Simulation summary

r2SCAN-D4//ωB97X-D3(BJ) run on gas-phase protolysis Rh(acac)(cod) + N2H4 → Rh(NH2NH)(cod) + Hacac, Hacac: acetylacetone (enol), acac: acetylacetonate, cod: 1,5-cyclooctadiene (remark: the same calculation in ωB97M-V missed its lab check on transition metals' reaction enthalpies) finished: reaction enthalpy at 298 K = 93.5 kJ/mol
r2SCAN on r2SCAN+rVV10 geometries run on Mo(110) (clean surface), surface Mo atom (bonded to 10 Mo, and to Cl of the adsorbate; level with the adsorbate-free surface's top heavy atom; one of 3 alike) beside reacted SiMe3Cl (split into C3H9Si (on Mo) and Cl (on Mo)), surface concentration Γ = 0.89 nm⁻² (remark: other products may be lower) finished: Bader charge of Mo (ground state) = 0.10 e, Bader charge of Mo (with the core hole, counting its charge) = -0.32 e
optB88-vdW//rev-vdW-DF2 run on Ti(C₆H₆)₂(ads) on TiN(100) with N/Ti termination (remark: the same calculation in rev-vdW-DF2 missed its lab check) finished: adsorption energy (negative if bound) = -1.09 eV, formation energy (against Ti(s), CH4(g) and H2(g)) = 11.43 eV
RPBE on rescaled rev-vdW-DF2 geometries run on As_Mo in MoSi₂(110) (tetragonal, Mo/Si termination, site depth 0.1 Å), As does not stay on-site when relaxed (remark: the same calculation in rev-vdW-DF2 missed its lab check on pure metals; metastable, as the impurity lies lower away from the site) finished: substitution energy (As taken from gaseous AsH3 minus 3/2 H2, Mo returned to solid Mo) = 0.73 eV, segregation energy (from the like site 4.6 Å deep, negative if this site is favored) = -3.98 eV
harmonic transition-state theory on RPBE//rev-vdW-DF2 run on decomposition of adsorbed SiHN(C(CH₃)(NCH₃))(CH₃) to adsorbed SiN(C(CH₃)(NCH₃))(CH₃) and adsorbed H over Rh(111) (remark: no saddle, as the path falls straight to the products) finished: log10 of the forward rate constant in s⁻¹ (200 °C) = 13.0, log10 of the forward rate constant in s⁻¹ (300 °C) = 13.1, log10 of the forward rate constant in s⁻¹ (400 °C) = 13.1, log10 of the backward rate constant in s⁻¹ (300 °C, per site at unit coverages) = 7.9
PBE0-D3(BJ)/SMD//B3LYP-D4 run on aqueous Si–Si hydrolysis of the silicon model cluster SiH(OH)₂–SiH₃, adduct-free direct route in pure H₂O, 3 explicit waters in addition to the reactants (remark: this method missed its lab check; the change with temperature is unreliable) finished: log10 of the Eyring rate per bond in s⁻¹ (80 °C, in pure water) = -2.0, log10 of the Eyring rate per bond in s⁻¹ (160 °C, in pure water) = -0.9
rev-vdW-DF2 run on the reaction Mo(NH)(OH)Cl* → Mo(NH)Cl* + OH* on Mo/N-terminated β-Mo2N(001) (remark: this method puts whole depositions too far uphill) finished: reaction energy (each species adsorbed separately) = 0.20 eV
HSE06+D3(BJ)//r2SCAN+rVV10 run on Pd_4 on clean α-Al₂O₃(0001), most stable cluster geometry obtained, surface reaction not included (remark: the same calculation in r2SCAN+rVV10 missed its lab check; the flat form isn't level) finished: binding energy per atom against isolated adatoms (positive if bound) = 0.65 eV, binding energy per atom against free atoms (positive if bound) = 2.20 eV, energy to split into adsorbed clusters of 2 and 2 atoms = 1.84 eV
r2SCAN ΔSCF on r2SCAN+rVV10 geometries run on hydroxylated α-cristobalite SiO₂(101) (single silanols, 4.9 OH/nm²), C atom (in C6H15HfN2; bonded to 3 H and C; 4.1 Å above the adsorbate-free surface's top heavy atom) of the adsorbed product of the step O-Hf(NEtMe)3* → O-Hf(NEtMe)(NMeCHMe)* + HNEtMe (earlier: Hf(NEtMe)4 binds at O-H and loses NEtMe as HNEtMe), surface concentration Γ = 0.61 nm⁻² (remark: its lab check passed, but had no case like this; the product may have lower forms) finished: core-level C 1s binding energy (from the vacuum level of the adsorbate-free surface, calibrated to one measured line) = 289.95 eV
LAK run on TiB (titanium monoboride) (space group Pnma), r²SCAN geometry, b < c < a setting finished: ballistic conductance per area (across the (111) plane) = 0.847 ×10¹⁵ S/m²
r2SCAN+rVV10 run on Mg-doped monoclinic HfO₂ (P21/c) with Mg on 3.12% of cation sites and charge-compensating vacancies on 1.56% of O sites, lattice-matched to the polar phase's (111) plane under +2% biaxial strain, own minimum-energy orientation, cation disorder from a single Hf₃₁MgO₆₃ SQS finished: mean Born effective charge of Mg = 2.28 e, mean Born effective charge of Hf = 5.12 e, mean Born effective charge of O = -2.56 e
HSE06 on r2SCAN geometries run on amorphous In-Ga-Zn oxide (In:Ga:Zn = 4:1:1), O atom (bonded to 3 In; 2.54 Å from the defect) at an O vacancy holding one H (charge -1; as H on metal; the missing O was bonded to 2 In and 2 Ga; nearest metals Ga at 1.8 Å, Ga at 2.2 Å, In at 2.3 Å, In at 2.3 Å and Ga at 3.4 Å) (remark: such values missed their lab check; a learned potential made the glass; the structure isn't a minimum in HSE06; it may ionize in a larger cell; metals trap two of the electrons, and in HSE06 such forms are almost never as stable as charge +1) finished: quadrupole coupling C_Q of ¹⁷O = 5.07 MHz
rev-vdW-DF2//r2SCAN+rVV10 run on hydroxylated monoclinic ZrO₂(1̄11) with 4.5 bridging OH nm⁻², reaction O-H* + hexyne → O-(hexyne·H)* (hexyne = 3-hexyne), supercell area of 1.33 nm² (remark: not checked against measurements) finished: reaction energy (from the separated reactants to the adsorbed products, with the surface annealed) = -1.10 eV
ωB97M-V//ωB97X-D3(BJ) run on gaseous HfMeCl3, name: trichloro(methyl)hafnium finished: change in the cation's energy on relaxing from the neutral's geometry = -0.92 eV, change in the anion's energy on relaxing from the neutral's geometry = -0.63 eV
r²SCAN run on amorphous In-Ga-Zn oxide (In:Ga:Zn = 3:2:1), O atom (bonded to 1 In, 2 Ga and 1 Zn at 1.92 to 2.37 Å), defect-free, quenched sample 1 (remark: such values missed their lab check; a learned potential made the glass) finished: quadrupole coupling C_Q of ¹⁷O = 2.88 MHz, field-gradient asymmetry η = 0.82
PBE0-D3(BJ)//ωB97X-D3(BJ) run on the gas-phase dissociative electron attachment e⁻ + WCp(CO)(NO) → WCp(NO)⁻ + CO (remark: not checked against measurements; a ground state's spin is unsure) finished: thermochemical threshold energy at 0 K = 1.25 eV
TASK on r2SCAN geometries run on InP (F-43m) at a substitutional Si doping level of 3.1×10²⁰ cm⁻³ (In-site dopant fraction x = 1.56%), without spin-orbit coupling, r2SCAN+rVV10 cell size and shape kept as before doping, periodically spaced neutral dopants (remark: not checked against measurements) finished: shift on doping of the lowest level into which the conduction band edge splits = -0.097 eV, spectral weight of the lowest level into which the conduction band edge splits = 90 %, shift on doping of the second-lowest level into which the conduction band edge splits = 0.383 eV, spectral weight of the second-lowest level into which the conduction band edge splits = 8 %
ωB97M-V//ωB97X-D3(BJ) run on gaseous RhF(OH)⁺, cation of: fluoro(hydroxo)rhodium finished: ground-state spin multiplicity = 3
r²SCAN run on amorphous In-Zn oxide (In:Zn = 1:3), Zn atom (bonded to 4 O at 1.91 to 2.04 Å), defect-free, quenched sample 4 (remark: such values missed their lab check; a learned potential made the glass) finished: quadrupole coupling C_Q of ⁶⁷Zn = -15.2 MHz, field-gradient asymmetry η = 0.70
LAK on r2SCAN geometries run on amorphous In-Ga-Zn oxide (In:Ga:Zn = 3:1:2), O atom (bonded to 1 In, 1 Ga and 1 Zn at 1.82 to 2.05 Å), defect-free, quenched sample 5 (remark: such values missed their lab check; a learned potential made the glass) finished: quadrupole coupling C_Q of ¹⁷O = 5.08 MHz
transition-state theory on HSE06-D3(BJ)//r2SCAN+rVV10 run on native oxide of Co metal (wurtzite CoO(0001) model, 5.7 bridging OH groups per nm²), reaction [C4H9S]* + MoCl5 → Cl* + [C4H9S]MoCl4 at a full inhibitor layer of butanethiol (bound by BuSH + OH* → C4H9S* + H2O; 5.7 per nm²), 1.40 nm² supercell, gas pressure 10 Pa (remark: not checked against measurements; a higher saddle may lie on the way; from a constrained structure, not a true saddle; in the adsorbed product the ligand only bridges to the surface; its electronic state is in doubt; other bonds change too; with estimated vibrations) finished: log10 of the reverse rate constant in s⁻¹ (400 °C) = 10.0
RPBE//r2SCAN+rVV10 run on clean (001) surface of silicon with 2×1 periodicity, reaction SbH3(g) → SbH2* + H* (dissociative adsorption) at neighbouring atoms of two dimers in one row (bare Ge and bare Ge), surface supercell of 2.36 nm² (remark: not checked against measurements) finished: reaction energy (from the separated reactants to the product) = -0.99 eV
HSE06 (partly with r2SCAN force constants) + T-matrix and Boltzmann transport run on α-gallium(III) nitride, chromium atom occupying a gallium lattice site (CrGa), charge state +1, 2 unpaired electrons, free-carrier scattering neglected, defect concentration 1 × 10²⁰ cm⁻³, directionally averaged (remark: the same calculation in r2SCAN missed its lab check on dopants that give free carriers; the defect's scattering is probably a little low; leaves out scattering by the defect's spin or reorientation; the change in the bonds probably reaches beyond the atoms calculated; from a small supercell, whose images affect the defect strongly) finished: lattice thermal conductivity at 300 K (free paths limited by boundaries to 20 nm) = 19.5 W/(m K), lattice thermal conductivity at 300 K (free paths limited by boundaries to 100 nm) = 50.4 W/(m K), lattice thermal conductivity at 300 K (free paths limited by boundaries to 1000 nm) = 110 W/(m K)
a mean-field microkinetic model on rev-vdW-DF2 (worse than guessing on published processes) run on thermal ALD of RuSi on Ru/Si-terminated CsCl-type RuSi(110) from Ru(dmbd)(CO)3, then SiH2Cl2, doses: 10 Pa for 2 s then 100 Pa for 10 s, with 5 s purges, dmbd: 2,3-dimethylbutadiene (remark: this model missed its lab check; growth from the precursor alone may be false; the model has no sink for the precursor's carbon, so any that stays limits growth; some by-products' volatility is assumed; no growth of RuSi, with solid C favoured; that may be false, as this functional puts deposition too far uphill) finished: net Ru growth per cycle (200 °C) = 0.00 atoms/nm², net Si growth per cycle (200 °C) = 0.00 atoms/nm², net Ru growth per cycle (300 °C) = 0.026 atoms/nm², net Si growth per cycle (300 °C) = 0.038 atoms/nm²